Crystal; Symmetry; Method; Result
C24H16Au2N8Pt; P-1; r2SCAN+rVV10; VB1–VB2 splitting 0.65 eV
B2 RuAl; Pm-3m; r²SCAN; "position of the reflectivity dip 530 nm; dip reflectivity R_dip 21 %"